A nanosheet of ordered InSe$_{0.5}$S$_{0.5}$ (R3m, #160) (layer count 3) was studied in r2SCAN+D4 (remark: doubtful), where its electron affinity equals 4.7 eV.
Within DFT-HSE06, the ordered Ga$_{0.2}$Al$_{0.8}$As (100) surface (I$\bar{4}$, #82) (4.5 Å thick film) (remark: doubtful: the step to a band edge, which was taken from another method's bands, may not hold here) is found to have an electron affinity of 4.5 eV.
Within DFT-r2SCAN, TaSe2 (C2/m) (remark: doubtful: it includes the strain energy of another functional's geometry) is found to have an energy of formation of -0.9 eV per atom.
The (111) surface of Mo (Im-3m) (5.5 Å film) was studied in PET-OMat-S (machine-learned potential), where its surface energy equals 2.9 J/m². When Mo (Im-3m) is measured, the mean surface energy is 1.96 J/m² (at melting point).
the LaCu$_2$ (11$\bar{2}$0) surface (P6/mmm, #191) (6.4 Å thick film) was studied in SevenNet-0 (machine-learned potential), where its surface energy equals 0.9 J/m².
Pt$_2$BiSn (P$\bar{6}$m2, #187) was studied in PET-MAD-S 1.6 (machine-learned potential), where its volume equals 22 Å³ per atom.
the ordered Sb$_2$Se$_{0.5}$Te$_{2.5}$ (010) surface (C2/m, #12) (8.5 Å thick film) was studied in WC, where its calculated band gap equals 0.6 eV.
Within DFT-PBEsol, yttrium replacing calcium (site 2 of 2) in ordered Ba$_{0.5}$Sr$_{0.5}$CaSn (Pmn2$_1$, #31) (site fraction 1/8) is found to have a calculated widest gap near the Fermi level of 0.289 eV and a calculated gap between filled and empty levels of 0.000 eV.
the Si$_2$GeN$_4$ (010) surface (P2$_1$/m, #11) (4.4 Å thick film) was studied in DFT (LDA), where its ionization potential equals 6.1 eV.
A neutral silicon vacancy defect (next to 2 C) in CSi$_3$ (P$\bar{4}$m2, #115) (32-atom supercell) was studied in DFT-PBEsol, where its largest shift of a host atom equals 0.522 Å.
β-thorium tetrachloride was studied in r2SCAN+D3(BJ)-ATM, where its calculated band gap equals 4.2 eV.
Within DFT-r2SCAN, a slab cut parallel to the (100) plane of AgIn (ca. 7 Å thick, in the ordered crystal's own setting, outermost In sites occupied by Al) is found to have a density of states within about 0.2 eV of the Fermi level of 0.308 states/eV per atom.
A nanosheet of NbWS$_4$ (Pm, #6) (layer count 2) was studied in DFT-PBEsol, where its density of states within about 0.2 eV of the Fermi level equals 0.475 states/eV per atom.
Within DFT-r2SCAN, the (001) surface of Zn2C (P42/mnm) (6.6 Å film) is found to have a surface energy of 1.4 J/m².
Within BLYP, tin replacing arsenic (8-fold site) in CsCu$_4$As$_3$ (P4/mmm, #123) (site fraction 1/12) is found to have a density of states within about 0.4 eV of the Fermi level of 0.464 states/eV per atom.
Within DFT-r2SCAN, vacancy-ordered double perovskite Rb$_2$WCl$_6$ (remark: doubtful) is found to have a density of states within about 0.4 eV of the Fermi level of 0.777 states/eV per atom.